Formula  Space group  Case  Functional  Result
Pt8NiPd  P4/m  biaxial ε∥ = -0.8%, (001) plane  HSE06 hybrid DFT  near-Fermi-level density of states (DOS, window half-width ≈ 0.2 eV) 0.503 states/eV per atom; degree of spin polarisation around EF -38.03 %; largest local magnetic moment (spin contribution) 1.460 μB
Bi3GaP4  Pm  in the In3GaP4 lattice  HSE06 hybrid DFT  near-Fermi-level density of states (DOS, window half-width ≈ 0.2 eV) 0.266 states/eV per atom
Cu3Si  Pm-3m  -  r2SCAN meta-GGA  near-Fermi-level density of states (DOS, window half-width ≈ 0.2 eV) 0.271 states/eV per atom; mean Fermi speed 10.17 10⁵ m/s
Ta2WRu  F-43m  -  HSE06 hybrid DFT  near-Fermi-level density of states (DOS, window half-width ≈ 0.2 eV) 0.353 states/eV per atom; mean Fermi speed 3.327 10⁵ m/s
Cu3CeBi2  P-3m1  -  PBEsol+SOC  near-Fermi-level density of states (DOS, window half-width ≈ 0.2 eV) 1.388 states/eV per atom; largest local magnetic moment (spin contribution) 0.812 μB; highest atom-resolved orbital moment mL in absolute value 0.755 μB
MgLaPtGe2  I-4m2  -  PBEsol+SOC  near-Fermi-level density of states (DOS, window half-width ≈ 0.2 eV) 0.250 states/eV per atom
NaPd3B  P6/mmm  -  DFT-LDA  near-Fermi-level density of states (DOS, window half-width ≈ 0.2 eV) 0.211 states/eV per atom
ScZr2ZnN  P4/mmm  -  SG4  near-Fermi-level density of states (DOS, window half-width ≈ 0.2 eV) 0.452 states/eV per atom; modulus of rigidity (Hill average) 93.42 GPa; Young's modulus E in the Hill approximation 229.5 GPa; stiffness matrix element C11 310.9 GPa; stiffness matrix element C12 74.10 GPa; stiffness matrix element C13 60.64 GPa
Ca2Zn3  Immm  -  r2SCAN meta-GGA  near-Fermi-level density of states (DOS, window half-width ≈ 0.2 eV) 0.537 states/eV per atom; Drude ħω_p (rms average over x, y and z) 4.885 eV; product of resistivity and electron mean free path, averaged over directions 13.91 10⁻¹⁶ Ω m²
CsKAsF6  P3m1  -  HSE06 hybrid DFT  near-Fermi-level density of states (DOS, window half-width ≈ 0.2 eV) 0.450 states/eV per atom; modulus of rigidity (Hill average) 6.50 GPa; Young's modulus E in the Hill approximation 16.40 GPa; stiffness matrix element C11 29.90 GPa; stiffness matrix element C12 11.68 GPa; stiffness matrix element C13 6.98 GPa
MnFe2Ni3  P2/m  -  DFT-LDA  near-Fermi-level density of states (DOS, window half-width ≈ 0.2 eV) 1.073 states/eV per atom; degree of spin polarisation around EF 24.37 %; largest local magnetic moment (spin contribution) 2.427 μB
SnCo3Ge2  P6/mmm  -  PBEsol+SOC  near-Fermi-level density of states (DOS, window half-width ≈ 0.2 eV) 0.400 states/eV per atom
TaNb3CN  Cm  -  r2SCAN+SOC  near-Fermi-level density of states (DOS, window half-width ≈ 0.2 eV) 0.576 states/eV per atom
Sn2InN  R3m  -  HSE06 hybrid DFT  near-Fermi-level density of states (DOS, window half-width ≈ 0.2 eV) 0.317 states/eV per atom; mean Fermi speed 9.251 10⁵ m/s
TaNbGe  Fmmm  uniaxial strain ∥ [001]: +2%, transverse dimensions constant  r2SCAN+D3(BJ)+SOC  near-Fermi-level density of states (DOS, window half-width ≈ 0.2 eV) 0.583 states/eV per atom; E_strain 7.284 meV/atom; stress along the uniaxial loading direction (positive for tension) 6.779 GPa
La4CuIn3  Pmm2  under uniaxial strain of -1% in the [010] direction  GGA-PBEsol  near-Fermi-level density of states (DOS, window half-width ≈ 0.2 eV) 1.077 states/eV per atom; E_strain 0.245 meV/atom; stress along the uniaxial loading direction (positive for tension) -0.242 GPa